DFT results

ZrTa2Ir2Ga2 in R-3m, rhombohedral, neutral point defect Ir_Ta, 28-atom host supercell by r2SCAN → density of states within about 0.4 eV of the Fermi level 0.412 states/eV per atom
Y2MnSi2 in C2/m, monoclinic, neutral point defect Vac_Si (next to 3 Mn, 1 Si and 5 Y), 30-atom host supercell by HSE06 → density of states within about 0.4 eV of the Fermi level 0.364 states/eV per atom, spin polarisation near the Fermi level -5.45 %, net spin moment of the cell 0.102 μB, largest spin moment on one atom 4.007 μB
Zr2Ta2MoC5 in Imm2, orthorhombic, point defect B_C (site 2 of 5), 1 out of 15 by HSE12 → density of states within about 0.4 eV of the Fermi level 0.189 states/eV per atom
ZrTiVN3 in P3m1 by PBEsol → density of states within about 0.4 eV of the Fermi level 0.534 states/eV per atom
Ba2GaAsP in Pmmn, orthorhombic, neutral point defect Ga_As, 30-atom host supercell by HSE06 → density of states within about 0.4 eV of the Fermi level 0.293 states/eV per atom
La2NiCu3Si4 in P-4m2, tetragonal, point defect Pt_Cu (site 1 of 3), 1 out of 9 by PBEsol → density of states within about 0.4 eV of the Fermi level 0.385 states/eV per atom
Fe4PtPd3 in Cmmm, neutral Pd vacancy (site 2 of 3), 32-atom cell by PBEsol → density of states within about 0.4 eV of the Fermi level 0.800 states/eV per atom, spin polarisation near the Fermi level -53.98 %, net spin moment of the cell 51.73 μB, largest spin moment on one atom 2.959 μB
Nb2Cr3Al in R-3m, rhombohedral by PBEsol → density of states within about 0.4 eV of the Fermi level 0.638 states/eV per atom
PdTe in R-3m, rhombohedral, neutral point defect H_i, 28-atom host supercell by mBEEF → density of states within about 0.4 eV of the Fermi level 0.477 states/eV per atom
Mg2LaPd in Cmcm, orthorhombic by PBEsol → density of states within about 0.4 eV of the Fermi level 0.590 states/eV per atom, shear modulus (Hill average) 26.23 GPa, Young's modulus (Hill average) 68.46 GPa, Poisson's ratio (Hill average) 0.305, longitudinal speed of sound in a polycrystal 4.200 km/s, transverse speed of sound in a polycrystal 2.225 km/s
VFe2Pt9 in P4/mmm, tetragonal, neutral antisite vanadium on the Fe sublattice, 48-atom host supercell by r2SCAN → density of states within about 0.4 eV of the Fermi level 0.823 states/eV per atom, spin polarisation near the Fermi level 2.73 %, net spin moment of the cell 41.45 μB, largest spin moment on one atom 3.634 μB
Chevrel-phase YMo6Se8, point defect Br_Se (next to 3 Mo and 1 Y), 1 out of 16 by LDA → density of states within about 0.4 eV of the Fermi level 0.287 states/eV per atom
CaPt4Ag in F-43m, cubic, point defect In_Ag, 1 out of 8 by HSE06 (remark: doubtful) → density of states within about 0.4 eV of the Fermi level 0.337 states/eV per atom
TaVGe in P-62m, hexagonal by MS2 → density of states within about 0.4 eV of the Fermi level 0.446 states/eV per atom, spin polarisation near the Fermi level -12.26 %, largest spin moment on one atom 1.312 μB
Ir2Al3 in P-3m1, trigonal, neutral point defect Al_i, 45-atom host supercell by PBEsol → density of states within about 0.4 eV of the Fermi level 0.466 states/eV per atom
LaNi4Ga6 in P-6m2, hexagonal by LDA → density of states within about 0.4 eV of the Fermi level 0.433 states/eV per atom